First-principles data

Q: What does PET-OMat-S (machine-learned potential) give for the orthorhombic palladium monosilicide (010) surface (8.7 Å thick film)?
A: The surface energy γ is 1.20 J/m².

Task: estimate the PBE+D3 result for the orthorhombic Sr2Ca2Bi2O (100) surface (space group Imm2) (4.8 Å thick film) (remark: doubtful: it includes the strain energy of another functional's geometry).
Answer: surface energy γ 0.82 J/m²

Q: What does PBEsol give for the tetragonal MoNi (101) surface (space group P4/nmm) (10.9 Å thick film) (remark: doubtful: it includes the strain energy of another functional's geometry)?
A: The surface energy γ is 2.95 J/m².

Task: estimate the PBE result for the tetragonal In2WO6 (001) surface (space group P42/mnm) (9.6 Å thick film).
Answer: surface energy γ 1.06 J/m²